Calculated properties

Rh2Co (space group P-3m1), (10-10) surface, 9.1 Å film / PET-OMat-S (machine-learned potential) / E_surf: 2.27 J/m2
ScIn3GaN5 (space group R3m), (11-20) surface, 6.9 Å film / GGA-PBEsol / E_surf: 1.44 J/m2
Cl2 I1 Rb1 Sn1(110) surface (space group No. 11), 9.2 Å film / PET-MAD-S 1.6 (machine-learned potential) / E_surf: 0.09 J/m2
Hf1 Zr2(001) surface (space group No. 63), 10.1 Å film / r²SCAN / E_surf: 1.81 J/m2
Ga1 Ti1 Zn1 Zr1(100) surface (space group No. 119), 4.1 Å film / HSE (remark: doubtful: it includes the strain energy of another functional's geometry) / E_surf: 1.73 J/m2
Al1 In1 Sc1 Y1(110) surface (space group No. 216), 5.0 Å film / MACE-MPA-0 (machine-learned potential) / E_surf: 0.88 J/m2
Nb2 Pd1(100) surface (space group No. 69), 7.2 Å film / mBEEF (remark: doubtful: it includes the strain energy of another functional's geometry) / E_surf: 2.27 J/m2
Ca1 O2 Y2(101) surface (space group No. 139), 11.3 Å film / r²SCAN / E_surf: 0.82 J/m2
Sc2 Ti1 Zn3(110) surface (space group No. 123), 9.1 Å film / GAM (remark: doubtful: it includes the strain energy of another functional's geometry) / E_surf: 1.69 J/m2
Bi1 Ga2 In6(010) surface (space group No. 12), 7.0 Å film / PET-OMAD-S (machine-learned potential) / E_surf: 0.40 J/m2
Ir8Cu (space group I4/mmm), (110) surface, 11.4 Å film / HSE (remark: doubtful: it includes the strain energy of another functional's geometry) / E_surf: 3.23 J/m2
Ba2 Bi1 Ca2 S1 Sb1(100) surface (space group No. 107), 7.8 Å film / SevenNet-0 (machine-learned potential) / E_surf: 0.36 J/m2
epsilon-dititanium nitride(001) surface, 4.5 Å film / PET-OMat-S (machine-learned potential) / E_surf: 2.57 J/m2
Au2 Ga2 Sc1 Y1(11-20) surface (space group No. 164), 8.8 Å film / HSE (remark: doubtful: it includes the strain energy of another functional's geometry) / E_surf: 1.53 J/m2
Ag2 La1 Sn1(10-10) surface (space group No. 194), 12.4 Å film / r²SCAN / E_surf: 1.02 J/m2
Co1 Ni2(001) surface (space group No. 141), 5.2 Å film / PET-OMat-S (machine-learned potential) / E_surf: 2.63 J/m2